Computed values

[the learned potential PET-MAD, at its own relaxed structure and not DFT's] intermetallic NbAuSn2 [Ama2]: volume in a learned potential, at its own relaxed structure = 21.19 Å³ per atom, formation energy in a learned potential, at its own relaxed structures = -0.148 eV per atom, energy above rivals in a learned potential, at its own relaxed structures = -3 meV per atom
[the learned potential PET-MAD, at its own relaxed structure and not DFT's] barium zirconium phosphide (Ba7Zr3P4) [R-3]: volume in a learned potential, at its own relaxed structure = 38.60 Å³ per atom, formation energy in a learned potential, at its own relaxed structures = -0.646 eV per atom, energy above rivals in a learned potential, at its own relaxed structures = 330 meV per atom